crystal & space group & method & result \\
\hline
trigonal Ba3 O2 P2 S6 & P$\bar{3}$m1, #164 & MACE-MPA-0+D3(BJ) (machine-learned potential) & shear modulus (VRH average) 9.92 GPa; modulus of elasticity (Hill average) 27.34 GPa; C$_{11}$ 44.43 GPa; C$_{12}$ 37.08 GPa; C$_{13}$ 22.66 GPa; C$_{33}$ 88.69 GPa \\
cubic Fe4 Ru1 Ta1 & F$\bar{4}$3m, #216 & AM05 & magnetic moment 0.98 μB/atom \\